Computed values

| Formula | Space group | Case | Method | Remark | Result | expt. |
|---|---|---|---|---|---|---|
| wurtsalt ZnZrN₂ | - | temperature: 300, mass of: Zn, mass: 14.0 | Boltzmann equation in the hybrid HSE06, with Zn's mass set to 14 | - | relative coherence contribution to the lattice thermal conductivity at 300 K (BTE, HSE06, mass of one element modified) 1.89 %; Γ_4ph/Γ_total of heat-carrying modes (300 K, BTE, HSE06, modified mass for one element) 8.1 %; phonon mean free path at 50% cumulative lattice thermal conductivity at 300 K (BTE, HSE06, one element's mass changed) 53.7 nm; a-axis lattice thermal conductivity at 300 K (BTE, HSE06, atomic mass of one element modified) 14.20 W/(m·K); lattice thermal conductivity along the b axis at 300 K from the Boltzmann transport equation in HSE06 with the atomic mass of one element changed 14.20 W/(m·K); HSE06 phonon thermal conductivity in the c direction at 300 K from the Boltzmann transport equation with the mass of one atomic species changed 13.27 W/(m·K) | - |
| RuBe4 | I4/m | - | r2SCAN meta-GGA | - | ρ 4.89 g cm⁻³; decomposition energy (negative if stable) 131 meV/atom; E_coh 4.51 eV atom⁻¹; density of states at the Fermi level 0.20 per eV per atom | - |
| CaGeO₃ perovskite | Pnma, #62 | - | r2SCAN meta-GGA | - | ρ 5.14 g cm⁻³; decomposition energy (negative if stable) 60 meV/atom; E_coh 5.34 eV atom⁻¹ | density 5.17 g/cm³ (perovskite) |
| CuHgInTe₃ | Cm, #8 | - | HSE06+D3 | - | computed E_g^dir 0.69 eV; computed energy gap including spin-orbit interaction 0.47 eV; ρ 6.94 g cm⁻³; decomposition energy (negative if stable) 7 meV/atom | - |
| CaMgS₂ | R-3m, #166 | - | r²SCAN's bands fitted to HSE06's (with spin-orbit coupling) | - | HSE06+SOC band gap of the bands used 3.78 eV | - |
| Sr₂Cu₂ZrS₅ | C2/m, #12 | temperature: 900, bands: hse06, doping: 19 | Boltzmann transport with scattering in proportion to the density of states (r²SCAN's bands fitted to HSE06's, with spin-orbit coupling) | - | Seebeck coefficient at 900 K and an electron concentration of 10¹⁹ cm⁻³ (scattering rate proportional to the DOS) -359 μV/K; Seebeck coefficient at 900 K and a hole concentration of 10¹⁹ cm⁻³ (scattering rate proportional to the DOS) 399 μV/K | - |
| AgInSeS | I212121 | (110) surface | r2SCAN meta-GGA | - | surface energy 0.40 J m-2 | - |
| In2Se5 | C2/m | - | HSE06+D3 | - | atomic volume 25.5 Å^3/atom | - |
| Zn₂TeS | I-42d, #122 | - | r2SCAN meta-GGA | - | largest principal value of the r2SCAN BTE lattice thermal conductivity tensor at 300 K 14.24 W/(m·K) | - |
| FeCo | Fd-3m | (110) surface | r2SCAN meta-GGA | - | electron work function 4.85 eV | - |
| Ni₅O₈ | R-3m, #166 | - | Boltzmann equation in r²SCAN+U | without scattering by spins | κ_lat anisotropy ratio (max/min) at 300 K from BTE calculations using r2SCAN with a Hubbard U correction 3.10; lattice thermal conductivity along the least conductive direction at 300 K (BTE, r2SCAN+U) 12.61 W/(m·K); κ_l,avg at T = 300 K from r²SCAN+U 30.25 W/(m·K) | - |
| CaSnO₃ | R-3, #148 | - | r²SCAN+rVV10 | - | largest principal value of the r2SCAN BTE lattice thermal conductivity tensor at 300 K 14.62 W/(m·K) | - |
| SrCa₃O₄ | R-3m, #166 | (01-18) surface plane | r2SCAN meta-GGA | - | IP 4.06 eV | - |
| Zr₃GeO₈ | P-43m, #215 | - | r2SCAN meta-GGA | - | ρ 6.06 g cm⁻³; decomposition energy (negative if stable) -3 meV/atom; E_coh 6.91 eV atom⁻¹ | - |
| PtTeBr₂ | P-1, #2 | - | r²SCAN+rVV10 | - | atomic volume 26.8 Å^3/atom | - |
| Tl₄As₂S₅ | Cm, #8 | - | r²SCAN+rVV10 | - | compression modulus 22 GPa | - |